First-principles data

Sc3PdNi2 in P4/mmm, tetragonal / GGA-PBEsol / density of states N(E) averaged over approximately E_F ± 0.2 eV: 0.607 states/eV per atom
VAu in P21/m, monoclinic, (0 1 0) face, 5.5 Å thick / PBEsol+D3(BJ)-ATM / density of states N(E) averaged over approximately E_F ± 0.2 eV: 0.815 states/eV per atom
CaRuCuSi2, (100) film, about 8 Å thick, with La for the outermost Ca / LDA (remark: doubtful) / density of states N(E) averaged over approximately E_F ± 0.2 eV: 0.543 states/eV per atom
Zr4NiZn3 in P4/mmm, tetragonal, (1 1 0) face, 9.2 Å thick / HISS / density of states N(E) averaged over approximately E_F ± 0.2 eV: 0.668 states/eV per atom
Zr3Fe in Cmcm, orthorhombic / r2SCAN+rVV10 / density of states N(E) averaged over approximately E_F ± 0.2 eV: 1.100 states/eV per atom
CV2 in Pbcn, (110) surface, 7.1 Å film / r²SCAN / density of states N(E) averaged over approximately E_F ± 0.2 eV: 0.776 states/eV per atom
Ru2CoNi in R-3m, (11-20) surface, 3.9 Å film / GGA-PBEsol / density of states N(E) averaged over approximately E_F ± 0.2 eV: 1.689 states/eV per atom / spin polarization near E_F: 1.27 % / largest local magnetic moment (spin contribution): 1.570 Bohr magnetons
NaMoF6 in Fm-3m, cubic, (0 0 1) face, 12.5 Å thick / optB88-vdW / density of states N(E) averaged over approximately E_F ± 0.2 eV: 0.869 states/eV per atom / spin polarization near E_F: 99.84 % / largest local magnetic moment (spin contribution): 0.844 Bohr magnetons
ZrNbCGe in P-3m1, (11-20) surface, 8.1 Å film / HSE / density of states N(E) averaged over approximately E_F ± 0.2 eV: 0.389 states/eV per atom
Ti2Al3 in I4/mmm, tetragonal / HSE / density of states N(E) averaged over approximately E_F ± 0.2 eV: 0.673 states/eV per atom
Ca2Pd3 in P4/mbm, (100) surface, 3.5 Å film / r²SCAN / density of states N(E) averaged over approximately E_F ± 0.2 eV: 0.455 states/eV per atom
VMo4 in R-3m, rhombohedral, (0001) face, 4.5 Å thick / r²SCAN / density of states N(E) averaged over approximately E_F ± 0.2 eV: 1.235 states/eV per atom